{"compound": "Y3CoTe", "space_group": "#11", "method": "DFT (PBEsol)", "volume [Å³/atom]": 25}
{"compound": "Ba4Mg3Ag", "space_group": "#123", "method": "r2SCAN meta-GGA", "density of states within about 0.2 eV of the Fermi level [states/eV per atom]": 0.930}
{"compound": "Sr2Pd (001)", "space_group": "#62", "system": "19.3 Å thick", "method": "DFT (PBEsol)", "density of states within about 0.4 eV of the Fermi level [states/eV per atom]": 0.549}
{"compound": "InAl3PAs3", "space_group": "#6", "system": "point defect V_As^0 (site 1 of 6), relative to the pure elements, supercell of 32 atoms", "method": "DFT (PBEsol)", "formation energy [eV]": 2.9}
{"compound": "MnTiF6 (manganese fluorotitanate)", "space_group": "#148", "system": "point defect Ti_i^0, 32 atoms per supercell", "method": "r2SCAN meta-GGA", "net spin moment of the cell [μB]": 24, "largest spin moment on one atom [μB]": 4.400}
{"compound": "ZnMoO4", "space_group": "P2/c", "system": "Re substituting for Zn, 1 in 4", "method": "DSH", "theoretical gap between filled and empty levels [eV]": 1.816, "net spin moment of the cell [μB]": 1}
{"compound": "Co3Ni2Si5 (110)", "space_group": "#123", "system": "3.9 Å thick", "method": "HISS", "remark": "doubtful: it includes the strain energy of another functional's geometry", "surface energy [J/m2]": 1.1}
{"compound": "Ti4NiZn (110)", "space_group": "#123", "system": "4.2 Å thick", "method": "SG4", "density of states within about 0.2 eV of the Fermi level [states/eV per atom]": 1.404}
{"compound": "Ir7Co", "space_group": "Fm-3m", "system": "Al substituting for Co, 1 in 4", "method": "mTASK", "density of states within about 0.4 eV of the Fermi level [states/eV per atom]": 0.720, "spin polarisation near the Fermi level [%]": -8.62, "net spin moment of the cell [μB]": 10.32, "largest spin moment on one atom [μB]": 2.379}
{"compound": "LaZnGa3", "space_group": "I4mm", "system": "neutral Zn interstitial, 25-atom cell", "method": "EV93", "density of states within about 0.4 eV of the Fermi level [states/eV per atom]": 0.328}
{"compound": "Au3Ag3Al2 (10-10)", "space_group": "#189", "system": "6.3 Å thick", "method": "MS-PBEl", "remark": "doubtful", "work function [eV]": 4.5}
{"compound": "Hf2ZnC", "space_group": "#194", "system": "point defect P_C, 1-in-8 replacement", "method": "optPBE-vdW", "remark": "doubtful: it includes the strain energy of another functional's geometry", "substitution energy [eV]": 0.7}